Calculated properties

| compound | symmetry | system | method | lowest optical phonon at the zone centre (negative if imaginary) [cm⁻¹] |
|---|---|---|---|---|
| tetragonal Ge2Si | I-4m2, no. 119 | - | Tersoff (force field) | 136.6 |
| rhombohedral MoCoSi4 | R-3m, no. 166 | - | PET-OMat-S (machine-learned potential) | 144.9 |
| trigonal AgTlSe2 | P3m1, no. 156 | - | DFT-PBE | 25.68 |
| hexagonal La2Ru3Pt3B4 | P6/mmm, no. 191 | - | PET-OMat-S (machine-learned potential) | 57.08 |
| rhombohedral VTaNb2N4 | R-3m, no. 166 | - | MACE-MPA-0 (machine-learned potential) | -51.35 |
| 3C-SiC | F-43m, no. 216 | -0.5% [001] uniaxial strain | SCAN | 790.7 |
| GaAs | - | two-dimensional (2D) nanosheet | PET-OMat-S (machine-learned potential) | -105.1 |
| cubic MgAgZn2 | Fm-3m, no. 225 | under 12 GPa pressure | DFT-PBEsol | 157.3 |
| cubic SrSnO3 | - | - | PET-MAD-S 1.6 (machine-learned potential) | 83.81 |
| cubic ordered CdTe0.25S0.75 | P-43m, no. 215 | uniaxial strain ∥ [111]: +2.4%, transverse dimensions constant | Stillinger-Weber (force field) | 101.3 |
| wurtzite GaP | P6_3mc, no. 186 | - | PW91 | 75.64 |
| Rh2P | Fm-3m | - | DFT-PBE | 239.9 |
| Ta2Ru2IrCo3 | C2/m | - | MACE-MPA-0 (machine-learned potential) | 44.31 |
| rhombohedral PbSnCTe | R3m, no. 160 | - | rVV10 | 34.88 |
| cubic LuGa3 | Pm-3m, no. 221 | +4.5% [111] uniaxial strain | DFT-r2SCAN | 81.77 |
| hexagonal close-packed Ru | - | under 2 GPa pressure | EAM (force field) | 154.8 |